Computed values

| Formula | Space group | Case | Method | Result |
|---|---|---|---|---|
| NbW$_{4}$CN$_{4}$ | P3m1 | - | HSE | electronic density of states near the Fermi level (within about 0.4 eV) 0.323 states/eV per atom |
| TiS | P6$_{3}$/mmc | Sb$_{Ti}$ defect, 1 in 18 | LDA | electronic density of states near the Fermi level (within about 0.4 eV) 0.661 states/eV per atom |
| BaNb$_{4}$O$_{6}$ | P4/mmm | Ca$_{Ba}$ defect, 1 in 4 | GGA-PBEsol | electronic density of states near the Fermi level (within about 0.4 eV) 0.270 states/eV per atom |
| Ni12ZnSb3 | P4/mmm | Ag substituting for Ni (site 3 of 5), 8.33% Ag | LDA | electronic density of states near the Fermi level (within about 0.4 eV) 0.803 states/eV per atom |
| C15 TiCo2 | Fd-3m | Ga substituting for Ti, 1 in 8 | HSE | electronic density of states near the Fermi level (within about 0.4 eV) 0.804 states/eV per atom |
| Au$_{5}$Sn$_{2}$Sb$_{2}$ | C2/m | V$_{Sn}^{×}$ defect, 27-atom cell | GAM | electronic density of states near the Fermi level (within about 0.4 eV) 0.398 states/eV per atom |
| MnCoAl$_{12}$ | Amm2 | V$_{Al}^{×}$ defect (next to 10 Al and 1 Co), 28-atom cell | HSE | electronic density of states near the Fermi level (within about 0.4 eV) 0.215 states/eV per atom |
| Ta$_{2}$Co$_{6}$B | Fm-3m | - | r²SCAN | electronic density of states near the Fermi level (within about 0.4 eV) 0.474 states/eV per atom; max. atomic spin moment m$_{s}$ 0.267 μ_B |
| Mg$_{5}$Pd$_{6}$Sn | P2/m | - | HSE | electronic density of states near the Fermi level (within about 0.4 eV) 0.313 states/eV per atom |
| Pt3Au2Cu4 | C2/m | neutral Cu-on-Pt antisite (next to 3 Au, 6 Cu and 3 Pt), 36-atom cell | GGA-PBEsol | electronic density of states near the Fermi level (within about 0.4 eV) 0.453 states/eV per atom |
| Ba$_{2}$SrGaO | P4/mmm | - | GGA-PBEsol | electronic density of states near the Fermi level (within about 0.4 eV) 0.668 states/eV per atom; G$_{VRH}$ 22.04 GPa; isotropic Young's modulus in the Voigt–Reuss–Hill (VRH) scheme 55.52 GPa; elastic constant C$_{11}$ 66.35 GPa; elastic constant C$_{12}$ 15.57 GPa; elastic constant C$_{13}$ 28.42 GPa |
| V$_{3}$GaC$_{2}$ | P6$_{3}$/mmc | Vac$_{Ga}^{×}$ defect, 48-atom cell | BEEF-vdW | electronic density of states near the Fermi level (within about 0.4 eV) 0.586 states/eV per atom |
| Sc$_{3}$InO | R-3m | - | optPBE-vdW | electronic density of states near the Fermi level (within about 0.4 eV) 0.727 states/eV per atom |
| MgRuFeP$_{2}$ | I-4m2 | - | TM | electronic density of states near the Fermi level (within about 0.4 eV) 0.539 states/eV per atom |
| Y$_{4}$GeSnSe$_{2}$ | I-4m2 | Se$_{Ge}^{×}$ defect, 32-atom cell | mBEEF | electronic density of states near the Fermi level (within about 0.4 eV) 0.192 states/eV per atom |
| Y$_{8}$As$_{4}$PSe$_{3}$ | R-3m | As$_{i}^{×}$ defect, 32-atom cell | HSE | electronic density of states near the Fermi level (within about 0.4 eV) 0.225 states/eV per atom |